DFT results

| Compound | Symmetry | Theory | Result | measured |
|---|---|---|---|---|
| Lu3Nb2O12W | #2 | DFT (r2SCAN) | mass per unit volume 8.22 g/cm^3; decomposition energy ΔE_d (compound minus competing phases) 51 meV/atom; cohesion energy 7.00 eV per atom | - |
| MgPt3Sn5 | #44 | DFT (PBEsol) | mass per unit volume 10.23 g/cm^3; decomposition energy ΔE_d (compound minus competing phases) -25 meV/atom; total density of states (TDOS) at E_F 0.32 per eV per atom | - |
| C2NbZr | #166 | DFT (r2SCAN) | mass per unit volume 7.16 g/cm^3; decomposition energy ΔE_d (compound minus competing phases) -4 meV/atom; cohesion energy 7.68 eV per atom; total density of states (TDOS) at E_F 0.31 per eV per atom | - |
| CoGaAl2O6 | Cm | DFT (r2SCAN) | mass per unit volume 4.83 g/cm^3; decomposition energy ΔE_d (compound minus competing phases) 52 meV/atom; cohesion energy 5.63 eV per atom | - |
| Sr3NiNb2O9 (strontium nickel niobate) | #165 | DFT (r2SCAN) | mass per unit volume 5.69 g/cm^3; decomposition energy ΔE_d (compound minus competing phases) -36 meV/atom; cohesion energy 6.20 eV per atom | - |
| BaSb2 | P21/m | DFT (r2SCAN) | mass per unit volume 5.82 g/cm^3; decomposition energy ΔE_d (compound minus competing phases) -2 meV/atom; cohesion energy 3.27 eV per atom; total density of states (TDOS) at E_F 0.07 per eV per atom | - |
| HfNbB4 | Cmcm | DFT (r2SCAN) | mass per unit volume 9.13 g/cm^3; decomposition energy ΔE_d (compound minus competing phases) -4 meV/atom; cohesion energy 7.18 eV per atom; total density of states (TDOS) at E_F 0.22 per eV per atom | - |
| IrTb3Te2 | #12 | DFT (r2SCAN) | mass per unit volume 9.12 g/cm^3; decomposition energy ΔE_d (compound minus competing phases) 30 meV/atom; total density of states (TDOS) at E_F 0.52 per eV per atom | - |
| Na2CaMn2GeV2O12 | I41/acd | DFT (r2SCAN) | mass per unit volume 4.03 g/cm^3; decomposition energy ΔE_d (compound minus competing phases) 0 meV/atom; cohesion energy 5.32 eV per atom | - |
| AsKS2Sc2 | #164 | r2SCAN+rVV10 | mass per unit volume 3.38 g/cm^3; decomposition energy ΔE_d (compound minus competing phases) 6 meV/atom; cohesion energy 5.00 eV per atom; total density of states (TDOS) at E_F 0.03 per eV per atom | - |
| Co31Cu6Ge2Pt9 | #156 | DFT (r2SCAN) | mass per unit volume 11.91 g/cm^3; decomposition energy ΔE_d (compound minus competing phases) 47 meV/atom; cohesion energy 4.83 eV per atom; total density of states (TDOS) at E_F 0.46 per eV per atom | - |
| B5InMo5 | #119 | DFT (r2SCAN) | mass per unit volume 8.42 g/cm^3; decomposition energy ΔE_d (compound minus competing phases) 14 meV/atom; cohesion energy 6.05 eV per atom; total density of states (TDOS) at E_F 0.32 per eV per atom | - |
| Pr3Pt3Sb4 | #220 | DFT (r2SCAN) | mass per unit volume 9.97 g/cm^3; decomposition energy ΔE_d (compound minus competing phases) 39 meV/atom; total density of states (TDOS) at E_F 0.70 per eV per atom | - |
| CuNi2Si | #225 | DFT (r2SCAN) | mass per unit volume 8.09 g/cm^3; decomposition energy ΔE_d (compound minus competing phases) 65 meV/atom; cohesion energy 4.80 eV per atom; total density of states (TDOS) at E_F 0.49 per eV per atom | - |
| GeLa2Pd | #11 | DFT (r2SCAN) | mass per unit volume 7.02 g/cm^3; decomposition energy ΔE_d (compound minus competing phases) 47 meV/atom; cohesion energy 4.85 eV per atom; total density of states (TDOS) at E_F 0.37 per eV per atom | - |
| Co5Pt4 | #63 | DFT (r2SCAN) | mass per unit volume 15.12 g/cm^3; decomposition energy ΔE_d (compound minus competing phases) 50 meV/atom; cohesion energy 5.24 eV per atom; total density of states (TDOS) at E_F 0.76 per eV per atom | - |
| Ca18Ac9P8NBr36 | P3m1 | DFT (r2SCAN) | mass per unit volume 4.02 g/cm^3; decomposition energy ΔE_d (compound minus competing phases) 53 meV/atom; cohesion energy 4.19 eV per atom | - |
| CdPtSc6 | #210 | DFT (r2SCAN) | mass per unit volume 5.63 g/cm^3; decomposition energy ΔE_d (compound minus competing phases) 163 meV/atom; cohesion energy 4.19 eV per atom; total density of states (TDOS) at E_F 0.94 per eV per atom | - |
| AlSc3 | #194 | DFT (r2SCAN) | mass per unit volume 3.08 g/cm^3; decomposition energy ΔE_d (compound minus competing phases) -13 meV/atom; cohesion energy 4.21 eV per atom; total density of states (TDOS) at E_F 0.84 per eV per atom | - |
| GeHfLiNaO5 | #4 | r2SCAN+rVV10 | mass per unit volume 5.38 g/cm^3; cohesion energy 5.69 eV per atom | - |
| Hg6Ta3Pd2S6 | P321 | DFT (r2SCAN) | mass per unit volume 10.31 g/cm^3; decomposition energy ΔE_d (compound minus competing phases) 61 meV/atom; cohesion energy 3.74 eV per atom; total density of states (TDOS) at E_F 0.52 per eV per atom | - |
| VF2 (vanadium(II) fluoride) | #87 | r2SCAN+U | mass per unit volume 3.22 g/cm^3; decomposition energy ΔE_d (compound minus competing phases) 64 meV/atom | VF2 (tetragonal, P42/mnm): density 3960 kg/m³, or 3.96 g/cm³ |
| SrSbF7 | P-1 | DFT (r2SCAN) | mass per unit volume 4.24 g/cm^3; decomposition energy ΔE_d (compound minus competing phases) -24 meV/atom; cohesion energy 4.29 eV per atom | - |
| Be4ScTe6 | P-3m1 | DFT (r2SCAN) | mass per unit volume 5.16 g/cm^3; decomposition energy ΔE_d (compound minus competing phases) 78 meV/atom; cohesion energy 3.57 eV per atom; total density of states (TDOS) at E_F 0.19 per eV per atom | - |
| GaNi6Si | #123 | DFT (r2SCAN) | mass per unit volume 8.70 g/cm^3; decomposition energy ΔE_d (compound minus competing phases) -2 meV/atom; cohesion energy 4.79 eV per atom; total density of states (TDOS) at E_F 0.63 per eV per atom | - |
| Ca16Si3Sb2Te7 | P1 | DFT (r2SCAN) | mass per unit volume 3.74 g/cm^3; decomposition energy ΔE_d (compound minus competing phases) 51 meV/atom; cohesion energy 3.76 eV per atom | - |
| N2NaSb | #166 | r2SCAN+rVV10 | mass per unit volume 5.81 g/cm^3; cohesion energy 3.44 eV per atom | - |
| Ba12Br5F19 | P-62m | DFT (r2SCAN) | mass per unit volume 5.28 g/cm^3; decomposition energy ΔE_d (compound minus competing phases) 7 meV/atom; cohesion energy 5.20 eV per atom | - |
| Cu7La10O22 | #65 | r2SCAN+U+rVV10 | mass per unit volume 6.75 g/cm^3; decomposition energy ΔE_d (compound minus competing phases) 31 meV/atom | - |
| Ba4NiO5 | #87 | DFT (r2SCAN) | mass per unit volume 6.16 g/cm^3; decomposition energy ΔE_d (compound minus competing phases) 250 meV/atom; cohesion energy 4.93 eV per atom | - |
| Al5InSe12Zn3 | #5 | r2SCAN+rVV10 | mass per unit volume 4.53 g/cm^3; decomposition energy ΔE_d (compound minus competing phases) 19 meV/atom; cohesion energy 3.72 eV per atom | - |
| NiO6Sr2Ta | #87 | DFT (r2SCAN) | mass per unit volume 7.07 g/cm^3; decomposition energy ΔE_d (compound minus competing phases) 28 meV/atom; cohesion energy 6.07 eV per atom | - |